Simulation summary

crystal & space group & system & theory & remark & result \\
\hline
cubic ZrN & - & W dopant on a Zr site, 1/16 substitution & optB88-vdW & doubtful & average DOS within approximately ±0.4 eV of the Fermi level 0.326 states/eV per atom \\
Ti$_{3}$Ta$_{3}$Al$_{2}$C$_{4}$ & P3m1 & vanadium dopant on a Ti site (site 1 of 3), x_V = 16.7% & DFT (LDA) & - & average DOS within approximately ±0.4 eV of the Fermi level 0.384 states/eV per atom \\
ordered Hf$_{0.5}$Ti$_{0.5}$Si$_{2}$ & F222 & Ta dopant on a Hf site, 1/6 substitution & DFT-PBEsol & - & average DOS within approximately ±0.4 eV of the Fermi level 0.314 states/eV per atom \\
SnSiGe$_{2}$S$_{4}$Se$_{4}$ & Pm & - & PBE+D3(BJ) & - & average DOS within approximately ±0.4 eV of the Fermi level 0.157 states/eV per atom; Hill-averaged shear modulus G$_{H}$ 22.29 GPa; modulus of elasticity (Hill average) 56.07 GPa; ω$_{max}$(Γ) of the simulation cell 433.6 cm⁻¹; ΔH$_{mix}$ relative to SnGeS$_{2}$Se$_{2}$ (P21/m) and SiGeS$_{2}$Se$_{2}$ (P21/m) 17.14 meV/atom; ν$_{H}$ 0.258 \\
TiSnSe$_{4}$ & - & 2D slab & DFT-PBEsol & - & average DOS within approximately ±0.4 eV of the Fermi level 0.290 states/eV per atom \\
ordered Hf$_{0.25}$Ti$_{0.75}$ & P4/mmm & - & LDA (VWN) & - & average DOS within approximately ±0.4 eV of the Fermi level 1.729 states/eV per atom \\
Co4NiSi10 & R-3m & - & DFT-PBEsol & - & average DOS within approximately ±0.4 eV of the Fermi level 0.272 states/eV per atom \\
K$_{2}$AgBiSb$_{2}$ & P-4m2 & - & DFT-PBEsol & - & average DOS within approximately ±0.4 eV of the Fermi level 0.150 states/eV per atom \\
LiMgPtSn & F-43m & Zn dopant on a Mg site, 1/8 substitution & DFT-PBEsol & - & average DOS within approximately ±0.4 eV of the Fermi level 0.255 states/eV per atom \\
NbTiS4 & P-6m2 & neutral Ti vacancy, 24-atom cell & PBE+D3(BJ) & - & average DOS within approximately ±0.4 eV of the Fermi level 0.596 states/eV per atom \\
ordered In$_{0.5}$Ga$_{0.5}$Sb & Cm & Pb dopant on a Ga site (6-fold site), 1/8 substitution & DFT-PBE & - & average DOS within approximately ±0.4 eV of the Fermi level 0.419 states/eV per atom \\
Pt$_{2}$HgSe$_{3}$ & P-3m1 & - & DFT-r2SCAN & - & average DOS within approximately ±0.4 eV of the Fermi level 0.162 states/eV per atom \\